Computed values

Crystal	Symmetry	System	Functional	Remark	Result	experimental value
fcc Ir	Fm-3m	-	DFT-LDA	-	electronic DOS in a window of about ±0.2 eV centered on the Fermi energy 0.889 states/eV per atom; Fermi velocity averaged over the Fermi surface 8.119 10⁵ m/s	-
TaTi3Si4	#47	+4.5% biaxial strain in the (001) plane, other dimensions held	GGA-PBEsol	-	electronic DOS in a window of about ±0.2 eV centered on the Fermi energy 0.654 states/eV per atom; strain energy Es 49.90 meV atom⁻¹; mean biaxial stress (tension positive) 11.21 GPa	-
Mn3PtAu2Sb3	#156	-	GGA-PBE	-	electronic DOS in a window of about ±0.2 eV centered on the Fermi energy 0.307 states/eV per atom; spin polarization near EF 2.79 %; highest spin magnetic moment among all atomic sites 4.117 μB	-
Si2GeC	#8	+2% uniaxial strain along [010], other dimensions held	DFT-LDA	-	electronic DOS in a window of about ±0.2 eV centered on the Fermi energy 0.116 states/eV per atom; strain energy Es 3.903 meV atom⁻¹; axial stress under uniaxial loading (tensile positive) 4.170 GPa	-
YPb2PS6	#225	-	GGA-PBE	-	electronic DOS in a window of about ±0.2 eV centered on the Fermi energy 0.346 states/eV per atom	-
TaNbN	#8	+1.6% biaxial strain in the (001) plane, other dimensions held	DFT-LDA	-	electronic DOS in a window of about ±0.2 eV centered on the Fermi energy 0.395 states/eV per atom	-
C40 VSi2	#181	-	GGA-PBEsol	-	electronic DOS in a window of about ±0.2 eV centered on the Fermi energy 0.581 states/eV per atom	-
HfNbMo2	#10	-	vdW-DF-cx	-	electronic DOS in a window of about ±0.2 eV centered on the Fermi energy 1.054 states/eV per atom; Fermi velocity averaged over the Fermi surface 4.368 10⁵ m/s	-
NiAs-type CrTe	-	-	r²SCAN	-	electronic DOS in a window of about ±0.2 eV centered on the Fermi energy 0.353 states/eV per atom; Fermi velocity averaged over the Fermi surface 4.220 10⁵ m/s; spin polarization near EF 95.70 %; highest spin magnetic moment among all atomic sites 3.841 μB	ordered moment = 2.45 μB (NiAs type, for Cr)
Ga2AlInAsBi3	#8	-1% uniaxial strain along [010]	GGA-PBEsol	doubtful	electronic DOS in a window of about ±0.2 eV centered on the Fermi energy 0.079 states/eV per atom	-
HfZrCoP	#6	-	DFT-LDA	-	electronic DOS in a window of about ±0.2 eV centered on the Fermi energy 0.767 states/eV per atom	-
TaW3Mo2	Cm	-	rSCAN	-	electronic DOS in a window of about ±0.2 eV centered on the Fermi energy 0.406 states/eV per atom	-
NiCu2Al	#216	at 1.5 GPa	GGA-PBEsol	-	electronic DOS in a window of about ±0.2 eV centered on the Fermi energy 0.393 states/eV per atom; Fermi velocity averaged over the Fermi surface 8.207 10⁵ m/s	-
TiGeSi	#15	-1.6% biaxial strain in the (001) plane	GGA-PBE	-	electronic DOS in a window of about ±0.2 eV centered on the Fermi energy 0.364 states/eV per atom	-
InVO2Se2	#187	-	DFT-LDA	doubtful	electronic DOS in a window of about ±0.2 eV centered on the Fermi energy 0.513 states/eV per atom	-
WGeSi	#8	+2% biaxial strain in the (001) plane, other dimensions held	GGA-PBE	-	electronic DOS in a window of about ±0.2 eV centered on the Fermi energy 0.205 states/eV per atom; strain energy Es 16.65 meV atom⁻¹; mean biaxial stress (tension positive) 8.763 GPa	-
Li2BiAsO6	#83	-	r²SCAN	doubtful	electronic DOS in a window of about ±0.2 eV centered on the Fermi energy 0.044 states/eV per atom	-
Ga2NP	#187	-	r²SCAN+D3(BJ)	-	electronic DOS in a window of about ±0.2 eV centered on the Fermi energy 0.025 states/eV per atom	-
GeTiCSn	#25	-	GGA-PBE	-	electronic DOS in a window of about ±0.2 eV centered on the Fermi energy 0.640 states/eV per atom; Fermi velocity averaged over the Fermi surface 3.684 10⁵ m/s	-
V2O5	I4/mmm	-	revPBE	-	electronic DOS in a window of about ±0.2 eV centered on the Fermi energy 0.286 states/eV per atom	-
TaInSe2	P-6m2	-	GGA-PBEsol	-	electronic DOS in a window of about ±0.2 eV centered on the Fermi energy 0.385 states/eV per atom; Fermi velocity averaged over the Fermi surface 4.483 10⁵ m/s; directionally averaged bare plasma frequency 3.344 eV; basal-plane Drude plasma energy ħω_p 3.539 eV; direction-averaged ρλ 24.72 10⁻¹⁶ Ω m²; resistivity–mean free path product in the basal plane 22.10 10⁻¹⁶ Ω m²	-
Sr2TiTaO6	P4/mmm	-1.5% uniaxial strain along [100]	PBE+rVV10L	-	electronic DOS in a window of about ±0.2 eV centered on the Fermi energy 0.218 states/eV per atom	-
NbWS2Se2	#156	-	PBE+D3(BJ)	-	electronic DOS in a window of about ±0.2 eV centered on the Fermi energy 0.464 states/eV per atom	-
YI	P-3m1	-	DFT-LDA	-	electronic DOS in a window of about ±0.2 eV centered on the Fermi energy 1.448 states/eV per atom; Fermi velocity averaged over the Fermi surface 2.028 10⁵ m/s	-
PbSi2CGe2	#156	-	GGA-PBE	-	electronic DOS in a window of about ±0.2 eV centered on the Fermi energy 0.051 states/eV per atom; polycrystalline shear modulus in the Voigt-Reuss-Hill approximation 51.04 GPa; Hill-averaged Young's modulus 123.5 GPa; single-crystal elastic constant C11 149.6 GPa; single-crystal elastic constant C12 38.57 GPa; single-crystal elastic constant C13 24.84 GPa	-
δ2-MoN	-	+0.5% biaxial strain in the (0001) plane	GGA-PBEsol	-	electronic DOS in a window of about ±0.2 eV centered on the Fermi energy 0.464 states/eV per atom; Fermi velocity averaged over the Fermi surface 6.976 10⁵ m/s; strain energy Es 1.000 meV atom⁻¹; mean biaxial stress (tension positive) 3.312 GPa	-
rhombohedral Sb	-	at 4 GPa	GGA-PBE	doubtful	electronic DOS in a window of about ±0.2 eV centered on the Fermi energy 0.145 states/eV per atom	-
HfN	P-6m2	-	r²SCAN	-	electronic DOS in a window of about ±0.2 eV centered on the Fermi energy 0.790 states/eV per atom; Fermi velocity averaged over the Fermi surface 3.328 10⁵ m/s	-
TiAl	#187	-2% biaxial strain in the (0001) plane	r²SCAN	-	electronic DOS in a window of about ±0.2 eV centered on the Fermi energy 0.993 states/eV per atom; Fermi velocity averaged over the Fermi surface 3.447 10⁵ m/s	-
Hf2CN	#123	-	r²SCAN	-	electronic DOS in a window of about ±0.2 eV centered on the Fermi energy 0.206 states/eV per atom; Fermi velocity averaged over the Fermi surface 9.544 10⁵ m/s	-
CsHgBr3	#221	-	DFT-LDA	doubtful	electronic DOS in a window of about ±0.2 eV centered on the Fermi energy 0.163 states/eV per atom	-
CaMnBi2	#119	-	GGA-PBE	doubtful	electronic DOS in a window of about ±0.2 eV centered on the Fermi energy 0.232 states/eV per atom	-